{"formula": "Pmmn Cu3Sn(001) on I-42d CdGeAs2(110)", "xc": "r2SCAN+rVV10 with HSE06 band edges", "remark": "this method failed a lab check: a barrier's change between two metals on one substrate", "n-type barrier height [eV]": -0.0132, "p-type barrier height [eV]": 0.467}
{"formula": "hexagonal AlB₂(0001)/tetragonal Zr₃GeO₈(101), coincidence cell 2", "xc": "r2SCAN+rVV10 with HSE06 band edges", "remark": "this method failed a lab check: a barrier's change between two metals on one substrate", "n-type barrier height [eV]": 1.11, "p-type barrier height [eV]": 4.60}
{"formula": "tetragonal Mo₂N(001)/tetragonal HgCdTe₂(001) [zincblende (100)]", "xc": "r2SCAN+rVV10 with HSE06 band edges", "remark": "this method failed a lab check: a barrier's change between two metals on one substrate", "n-type barrier height [eV]": -0.337, "p-type barrier height [eV]": 0.770}
{"formula": "W/AlP(110) contact", "xc": "r2SCAN with HSE06 band edges", "remark": "this method failed a lab check: a barrier's change between two contacts on one III–V crystal; this method failed a lab check: a barrier's change between two nitrides or other such compounds on Si or Ge", "n-type barrier height [eV]": 0.292, "p-type barrier height [eV]": 1.97}
{"formula": "cubic TiN(100)/rhombohedral RbLuS₂(101̄4)", "xc": "r2SCAN+rVV10 with HSE06 band edges", "remark": "this method failed a lab check: a barrier's change between two metals on one substrate", "n-type barrier height [eV]": 0.615, "p-type barrier height [eV]": 2.62}
{"formula": "cubic LuPd(100)/tetragonal BaTe₂(112)", "xc": "r2SCAN+rVV10 with HSE06 band edges", "remark": "this method failed a lab check: a barrier's change between two metals on one substrate", "n-type barrier height [eV]": 0.458, "p-type barrier height [eV]": 0.622}
{"formula": "Pm-3m Ba3SnO(111) on Fm-3m BaF2(111)", "xc": "r2SCAN+rVV10 with HSE06 band edges", "remark": "this method failed a lab check: a barrier's change between two metals on one substrate", "n-type barrier height [eV]": 1.69, "p-type barrier height [eV]": 7.14}
{"formula": "Cu(110)/single-layer PtTe₂ junction", "xc": "r2SCAN+rVV10 with HSE06 band edges", "remark": "this method failed a lab check: a barrier's change between two contacts, against spectra", "n-type barrier height [eV]": 0.700, "p-type barrier height [eV]": -0.0493}
{"formula": "4H-SiC–amorphous Nb₂O₅ interface", "xc": "r2SCAN with hybrid band edges", "remark": "a learned potential made the glass; this method failed a lab check: barrier for electrons", "conduction band offset (CBO, Nb₂O₅ minus 4H-SiC) [eV]": -0.182}
{"formula": "C49 HfGe₂(010)/tetragonal Sr₂TiO₄(001)", "xc": "r2SCAN+rVV10 with HSE06 band edges", "remark": "this method failed a lab check: a barrier's change between two metals on one substrate", "n-type barrier height [eV]": -0.143, "p-type barrier height [eV]": 3.68}
{"formula": "body-centered cubic Ta(110)/orthorhombic BiInO₃(100)", "xc": "r2SCAN+rVV10 with HSE06 band edges", "remark": "this method failed a lab check: a barrier's change between two metals on one substrate", "n-type barrier height [eV]": 2.04, "p-type barrier height [eV]": 1.80}
{"formula": "Hf₅Ge₃/Ge(100) contact", "xc": "r2SCAN with HSE06 band edges", "n-type barrier height [eV]": 0.748, "p-type barrier height [eV]": -0.0952}